r2SCAN+rVV10 gives Fe1 Nb4 S8 (#12) a heat of formation of -1.21 eV atom⁻¹.